Calculated properties

When trigonal Tc2CdBa3O9 (P-3m1) is calculated with r2SCAN, the magnetization M is 0.00 Bohr magnetons per atom. When Zr5Fe4Co (P4/mmm) is calculated with r2SCAN, the magnetization M is 0.00 Bohr magnetons per atom. We ran r²SCAN+U on rhombohedral MnCu3Li3O8 (R-3m) and found that its magnetization M is 0.00 Bohr magnetons per atom. When monoclinic Ir2O5 (C2/c) is calculated with r2SCAN, the magnetization M is 0.00 Bohr magnetons per atom. When orthorhombic Mg3Ca2Ba3 (Immm) is calculated with r2SCAN, the magnetization M is 0.01 Bohr magnetons per atom. We ran r2SCAN on AgRuF6 (P-31c) and found that its magnetization M is 0.00 Bohr magnetons per atom. We ran r²SCAN+U+rVV10 on Cs3MnCl7 (P4/mbm) and found that its magnetization M is 0.27 Bohr magnetons per atom. When rhombohedral Mn2K3O8 (R-3m) is calculated with r²SCAN+U, the magnetization M is 0.08 Bohr magnetons per atom. We ran r2SCAN on hexagonal CrTiSi (P-62m) and found that its magnetization M is 0.43 Bohr magnetons per atom. When monoclinic Pb2MoP3O11 (P21/c) is calculated with r²SCAN+U, the magnetization M is 0.00 Bohr magnetons per atom. When tetragonal Co2Fr3F7 (I4/mmm) is calculated with r²SCAN+U, the magnetization M is 0.00 Bohr magnetons per atom. When tetragonal Zr4MgSc5 (P4/mmm) is calculated with r2SCAN, the magnetization M is 0.00 Bohr magnetons per atom. When orthorhombic Ni6Zr5Sc (Immm) is calculated with r2SCAN, the magnetization M is 0.00 Bohr magnetons per atom. When hexagonal NbS2 (P-6m2) is calculated with r²SCAN+rVV10, the magnetization M is 0.28 Bohr magnetons per atom. When rhombohedral MnMgTe2 (R3m) is calculated with r²SCAN+rVV10, the magnetization M is 0.00 Bohr magnetons per atom. When CaPbCoF6 (P-31c) is calculated with r²SCAN+U, the magnetization M is 0.00 Bohr magnetons per atom. When tetragonal RhCeC2 (P43) is calculated with r2SCAN, the magnetization M is 0.25 Bohr magnetons per atom. When hexagonal Ni13La3B2 (P6/mmm) is calculated with r2SCAN, the magnetization M is 0.00 Bohr magnetons per atom. We ran r²SCAN+U on K3CaPu2O9 (Cm) and found that its magnetization M is 0.07 Bohr magnetons per atom. When tetragonal AuVHf2N (P4/mmm) is calculated with r2SCAN, the magnetization M is 0.00 Bohr magnetons per atom. When rhombohedral MnCaLi2I6 (R3) is calculated with r²SCAN+U+rVV10, the magnetization M is 0.00 Bohr magnetons per atom. When monoclinic CrFeTlS3 (P21/m) is calculated with r2SCAN, the magnetization M is 0.17 Bohr magnetons per atom. We ran r²SCAN+rVV10 on orthorhombic Ce2Cs2S5 (Cmce) and found that its magnetization M is 0.00 Bohr magnetons per atom. When tetragonal Fe4Ti3Zr (P4/mmm) is calculated with r2SCAN, the magnetization M is 0.32 Bohr magnetons per atom.